Computed values

[r²SCAN+U] GeVO4 (I41md, No. 109), at 300 K: lattice contribution to the thermal conductivity = 19 W/m·K, kL (no isotope scattering) = 19 W/m·K, lattice thermal conductivity of a polycrystal with 100 nm grains = 11 W/m·K, lattice contribution to the thermal diffusivity = 6.2 mm²/s, volumetric heat capacity at constant volume = 3.05 MJ/(m³ K), heat-capacity-weighted anharmonic phonon linewidth as a percentage of frequency = 1.5
[r²SCAN+rVV10] Y3Au3Bi4 (I-43d, No. 220), at 300 K: lattice contribution to the thermal conductivity = 1.2 W/m·K, kL (no isotope scattering) = 1.2 W/m·K, lattice thermal conductivity of a polycrystal with 100 nm grains = 0.80 W/m·K, lattice contribution to the thermal diffusivity = 0.78 mm²/s, volumetric heat capacity at constant volume = 1.59 MJ/(m³ K), heat-capacity-weighted anharmonic phonon linewidth as a percentage of frequency = 2.0
[r²SCAN+U] BaCr2O4 (Pmmn, No. 59), at 600 K: κL,a = 9.1 W/m·K, κ_lat (b axis) = 3.4 W/m·K, κ_lat (c axis) = 9.6 W/m·K
[DFT-r2SCAN] Mg2HfO4 (Fd-3m, No. 227), at 300 K: lattice contribution to the thermal conductivity = 20 W/m·K, kL (no isotope scattering) = 20 W/m·K, lattice thermal conductivity of a polycrystal with 100 nm grains = 9.2 W/m·K, lattice contribution to the thermal diffusivity = 7.2 mm²/s, volumetric heat capacity at constant volume = 2.74 MJ/(m³ K), heat-capacity-weighted anharmonic phonon linewidth as a percentage of frequency = 1.5
[DFT-r2SCAN] V3S4 (P63/m, No. 176), at 300 K: lattice contribution to the thermal conductivity = 5.4 W/m·K, kL (no isotope scattering) = 5.4 W/m·K, lattice thermal conductivity of a polycrystal with 100 nm grains = 3.7 W/m·K, lattice contribution to the thermal diffusivity = 2.7 mm²/s, volumetric heat capacity at constant volume = 1.98 MJ/(m³ K), heat-capacity-weighted anharmonic phonon linewidth as a percentage of frequency = 1.2
[r²SCAN+rVV10] BeI2 (I41/acd), at 300 K: κL,a = 0.64 W/m·K, κ_lat (b axis) = 0.64 W/m·K, κ_lat (c axis) = 0.93 W/m·K
[r²SCAN+rVV10] Sr3As4 (Fdd2, No. 43), at 600 K: lattice contribution to the thermal conductivity = 0.99 W/m·K, kL (no isotope scattering) = 0.99 W/m·K, lattice thermal conductivity of a polycrystal with 100 nm grains = 0.82 W/m·K, lattice contribution to the thermal diffusivity = 0.68 mm²/s, volumetric heat capacity at constant volume = 1.45 MJ/(m³ K), heat-capacity-weighted anharmonic phonon linewidth as a percentage of frequency = 4.0
[DFT-r2SCAN] Mg3HgO4 (Pmn21, No. 31), at 600 K: lattice contribution to the thermal conductivity = 5.0 W/m·K, kL (no isotope scattering) = 5.1 W/m·K, lattice thermal conductivity of a polycrystal with 100 nm grains = 3.7 W/m·K, lattice contribution to the thermal diffusivity = 1.7 mm²/s, volumetric heat capacity at constant volume = 2.95 MJ/(m³ K), heat-capacity-weighted anharmonic phonon linewidth as a percentage of frequency = 2.8
[r²SCAN+U] Sr2BiNiO6 (I4/m, No. 87), at 300 K: κL,a = 2.1 W/m·K, κ_lat (b axis) = 2.1 W/m·K, κ_lat (c axis) = 2.4 W/m·K
[DFT-r2SCAN] wurtsalt ZnZrN2 (P3m1), at 300 K: κL,a = 8.3 W/m·K, κ_lat (b axis) = 8.3 W/m·K, κ_lat (c axis) = 7.5 W/m·K
[r²SCAN+rVV10] MgHg2Te3 (Cmc21), at 300 K: κL,a = 0.35 W/m·K, κ_lat (b axis) = 0.37 W/m·K, κ_lat (c axis) = 0.50 W/m·K
[DFT-r2SCAN] La3AgSnS7 (P63, No. 173), at 300 K: κL,a = 1.3 W/m·K, κ_lat (b axis) = 1.3 W/m·K, κ_lat (c axis) = 2.2 W/m·K